gas-phase reaction ReCp(CO)2(SMe2) → ReCp(CO)2 + Me2S by PBE0-D3(BJ) -> initial-state Re-S bond length for the ligand that is lost 2.356 angstrom, total Wiberg-Mayer bond order to the dissociating ligand 0.58, compliance-based force constant of the bond that breaks 173 N/m, net charge on the dissociating ligand in the undissociated reactant from Bader analysis 0.10 e, electronic dissociation energy with fragments kept at their geometries in the reactant 229 kJ/mol